Compound; Case; Method; Effective coordination number of Sr; Average bond distance of Sr to its bonded neighbors [Å]; Effective coordination number of O; Average bond distance of O to its bonded neighbors [Å]
monoclinic (P21/c) Hf0.5Zr0.5O2 with Sr on 6.25% of the cation sites and Nb on 12.5% of the cation sites; stress-free, one quasi-random Hf13Zr13Nb4Sr2O64 cell; r2SCAN+rVV10; 6.8; 2.378; 3.3; 2.123